r2SCAN run on palladium silicide [P-62m], Cu_{Si} defect, lowest-energy inequivalent site, rich limits bounded by the elemental phases or spontaneous vacancy formation, competing compounds not considered (remark: not checked against measurements) finished: solution energy of Cu under Pd-rich conditions, relative to bulk Cu = -0.54 eV, solution energy of Cu under Si-rich conditions, relative to bulk Cu = 1.54 eV
LDA run on polar orthorhombic (Pca21) Hf0.5Zr0.5O2 with Ge on 3.12% of the cation sites and Ti on 3.12% of the cation sites, stress-free, one quasi-random Hf15Zr15GeTiO64 cell, uniform polarization reversal with the polar and spacer layers swapping roles (remark: not checked against measurements; the band's highest image may be no saddle; another path to the same state is lower) finished: switching barrier E_b = 107.9 meV per formula unit